- wurtzite AlAs in P63mc, (10-10) surface, 17.4 Å film: revPBE ionization potential 5.15 eV [experiment: AlAs (F-43m): ionisation energy = 6 eV]
- FeNiSi2 in P21, (001) surface, 8.9 Å film: GGA-PBE (remark: doubtful) work function 4.59 eV
- GeSb2Te4 in R3m, No. 160, two-dimensional (2D) nanosheet, 2-layer slab: r²SCAN+rVV10 cleavage energy 0.35 J/m2
- O2V(B): r2SCAN meta-GGA density of states within about 0.4 eV of the Fermi level 0.351 states/eV per atom, spin polarisation near the Fermi level 99.98 %, largest spin moment on one atom 0.952 μB
- NiAs2, (111) film, about 10 Å thick: WC work function 4.79 eV
- IrRh2Sn in I4/mmm, No. 139, (100) surface, film 5.9 angstroms in thickness: GGA-PBEsol mean distance to the nearest neighbour 2.678 Å, distance between the film's outermost nuclei 4.324 Å, shortest distance between two atoms 2.645 Å
- O2Ti in Pnma, No. 62, (001) surface, film 9.0 angstroms in thickness: GGA-PBEsol electron affinity 4.01 eV [experiment: O2Ti (rutile, P42/mnm): electron affinity = 4 eV]
- NiSi in Pmmn, No. 59, (100) surface, film 17.7 angstroms in thickness: r2SCAN meta-GGA work function 4.87 eV [experiment: NiSi (Pnma): work function = 4.82 eV]
- AlBN2 in R3m, No. 160, (11-20) surface, film 8.6 angstroms in thickness: rSCAN ionization potential 5.31 eV
- NiAs-type CrSb, (11-20) surface, film 7.9 angstroms in thickness: DFT-LDA density of states within about 0.2 eV of the Fermi level 0.585 states/eV per atom, spin polarisation near the Fermi level 57.88 %, largest spin moment on one atom 3.698 μB
- InGaAlAs3 in Imm2, (010) surface, 8.2 Å film: PBE+rVV10L ionization potential 5.02 eV
- SSe7Sn4, two-dimensional (2D) nanosheet: HSE06 hybrid DFT calculated widest gap near the Fermi level 1.471 eV, calculated gap between filled and empty levels 1.471 eV
- Hf4TiC5 in R-3m, neutral Ti vacancy, 40-atom cell: r2SCAN meta-GGA mean outward shift of the defect site's first shell of neighbours 0.088 Å, largest shift of a host atom 0.092 Å
- MgSe3Zn2 in Imm2, No. 44, (010) surface, film 6.1 angstroms in thickness: HSE06@PBE calculated band gap 3.17 eV
- Ba3CaTi4O12 in Im-3m: GGA-PBE density 5.450 g/cm³, mean distance to the nearest neighbour 2.160 Å, lattice constant a 7.985 Å, mean distance from Ba to its 12 nearest neighbours 2.834 Å, mean distance from Ca to its 12 nearest neighbours 2.791 Å
- Al2As5In3 in Imm2, No. 44, (100) surface, film 4.2 angstroms in thickness: DFT-LDA calculated band gap 1.56 eV